r²SCAN gives Hf15ZrC8N8 (No. 1) a volume of 12.1 Å³/atom.

r²SCAN predicts that CaVO2 (R-3m) has a density of 4.46 g/cm³, an energy above competing phases of 36 meV/atom and a cohesive energy of 5.83 eV/atom.

r2SCAN+rVV10 predicts that Sc5S7 (C2/m) has a bulk modulus of 93 GPa.

HSE gives NbSiO4 (No. 38) a calculated least direct gap of 2.24 eV and a calculated band gap with spin-orbit coupling of 1.64 eV.

GGA-PBEsol gives V7Ge (No. 200) a shear modulus of 89 GPa and a Young's modulus of 231 GPa.

HSE gives rosiaite-type SrSb2O6 a calculated least direct gap of 5.06 eV.

r²SCAN gives cubic perovskite SrSnO3 an electronic permittivity by r2SCAN of 3.87.

r2SCAN+rVV10 gives MgZrCl6 (P-31c) a shear modulus of 10 GPa and a Young's modulus of 24 GPa.

r²SCAN gives La2NF (R-3m) a formation energy of -2.27 eV/atom.

r2SCAN, without spin-orbit coupling, averaged at 300 K, over all directions gives α-CuGaO2 a mean hole mass of 2.01 mₑ.

r²SCAN predicts that wurtz-stannite Ag2HgGeS4 has a volume of 23.1 Å³/atom.

r2SCAN+rVV10 predicts that the (110) surface of Pr2MgSb4 (P-4m2) has a work function of 4.40 eV.

DD-RSH-CAM with spin-orbit coupling gives Zn2AlO2N (No. 36) a calculated band gap of 4.41 eV.

r²SCAN gives Te2O5 (P21) a density of 5.62 g/cm³, an energy above competing phases of -9 meV/atom and a cohesive energy of 3.68 eV/atom. As measured, Te2O5 (P21) has a density of 5.69 g/cm³.

HSE predicts that K3Nb6SBr17 (No. 15) has a calculated least direct gap of 0.84 eV and a calculated band gap with spin-orbit coupling of 0.82 eV.

r2SCAN+rVV10 predicts that GeS2F12 (No. 58) has a shear modulus of 6 GPa and a Young's modulus of 16 GPa.

r²SCAN predicts that the (001) surface of SrCa2Ti2O7 (Cmc21) has a surface energy of 1.19 J/m2.

r²SCAN predicts that Nb2InB (No. 194) has an elongation of the equilibrium shape of 1, a flatness of the equilibrium shape of 1.04, a share of the equilibrium shape on its main form of face of 36.9 %, a mean surface energy of the equilibrium shape of 2.15 J/m², a formation energy of a 5 nm particle of -0.189 eV per atom and a sphericity of the equilibrium shape of 0.93.

the study of doping limits (r2SCAN, against HSE06's band edges) gives BiScO3 (No. 161) a p-type doping limit above the valence-band top of 1.18 eV and a n-type doping limit below the conduction-band bottom of 1.45 eV.

r2SCANh predicts that In2AsS (No. 123) has a magnetic moment of 0.00 μB/atom.

r²SCAN gives the (001) surface of GdSeI (Pmmn) an ionization potential of 6.73 eV.

r²SCAN predicts that YIn7N8 (No. 8) has a magnetic moment of 0.00 μB/atom.

r2SCAN+rVV10 gives the (110) surface of AgCuAl2Te2Se2 (C2) a surface energy of 0.43 J/m2.

r2SCAN+rVV10 predicts that AgSb3 (No. 166) has a density of 7.59 g/cm³, an energy above competing phases of 110 meV/atom, a cohesive energy of 2.78 eV/atom and a states at Fermi level of 0.48 per eV per atom.

r2SCANh predicts that RbPrTe4 (P4/nbm) has a formation energy of -1.20 eV/atom.

r2SCAN+rVV10 gives LaSnBi (No. 63) a volume of 30.2 Å³/atom.

r²SCAN predicts that Y5Sb4Se (Immm) has a volume of 28.8 Å³/atom.

r²SCAN predicts that Gd2AgIn3 (No. 25) has a bulk modulus of 67 GPa.

r²SCAN predicts that TaSi2 (No. 139) has a magnetic moment of 0.00 μB/atom.

derived from HSE06, and from the study of self-trapping (r2SCAN+rVV10, with the carrier's self-interaction removed), with any spin-orbit correction gives C2F6 (No. 12) a calculated band gap, with any spin-orbit shift, less the depth of the self-trapped hole's level of 7.15 eV.

r2SCAN+rVV10 predicts that Y3ZrN4 (R-3m) has a density of 6.24 g/cm³, an energy above competing phases of 10 meV/atom, a cohesive energy of 6.82 eV/atom and a states at Fermi level of 0.15 per eV per atom.

r²SCAN predicts that K2ZnS2 (No. 72) has a depth of the self-trapped hole's level of 1.04 eV and a hole self-trapping energy of 0.28 eV.